Simulation summary

V_O in TiN(001)/m-HfO2(010)/TiN(001) with 3.7×10¹⁴ cm⁻² extra O, d = 2.0 Å from the electrode's outermost plane, interface 2, 2 Hf + 1 Ti coordination, 9.4×10¹³ cm^-2 by LAK (remark: one site in one model; the defect moves or rebonds away from this site; includes another atom's leaving its site; includes a wider rearrangement of the stack; not checked against measurements) => formation energy at the electrode's Fermi level (against O2 molecules) 4.15 eV, scavenging energy to move this site's O into the electrode (negative if favourable) (on an inner site of the electrode's N, which is pushed towards the interface or into it) 5.42 eV, scavenging energy to move this site's O into the electrode (negative if favourable) (in a vacancy of N that the electrode already has) -0.03 eV, energy to move this site's O to the nearer interface (negative if favourable) 1.88 eV